DFT results

* hexagonal gallium(III) nitride, Os substitutional on Ga, charge +2, spin 1/2, about Cs symmetry, nucleus: Ga with 4 N at 1.92 to 2.03 Å, 3.29 Å from the atom with the most spin, mean of 2 alike: HSE06 (remark: the isotropic part lacks core polarization) smallest-magnitude principal value of the ⁶⁹Ga hyperfine tensor 26.8 MHz, ⁶⁹Ga A-tensor eigenvalue of intermediate magnitude 27.2 MHz, ⁶⁹Ga A-tensor eigenvalue of largest magnitude 40.5 MHz
* beta-gallia (C2/m), complex formed by a Li substitutional on Ga and an O-site vacancy, charge -1, spin 1/2, on the O site with 3 Ga at a mean 1.91 Å and the Ga site with 6 O at a mean 2.00 Å, about C1 symmetry, nucleus: Ga with 3 O at 1.85 to 1.90 Å, with the most spin: HSE06 (remark: this charge is never the stable one; the isotropic part lacks core polarization) smallest-magnitude principal value of the ⁶⁹Ga hyperfine tensor 2936 MHz, ⁶⁹Ga A-tensor eigenvalue of intermediate magnitude 2937 MHz, ⁶⁹Ga A-tensor eigenvalue of largest magnitude 3193 MHz
* α-aluminium oxide (R-3c), complex formed by a Ga substitutional on Al and a Si substitutional on Al, charge 0, spin 1/2, about C3 symmetry, nucleus: Ga with 3 O at 1.96 Å, part of the defect and with the most spin: HSE06 (remark: this charge is never the stable one; the isotropic part lacks core polarization) smallest-magnitude principal value of the ⁶⁹Ga hyperfine tensor 9001 MHz, ⁶⁹Ga A-tensor eigenvalue of intermediate magnitude 9001 MHz, ⁶⁹Ga A-tensor eigenvalue of largest magnitude 9021 MHz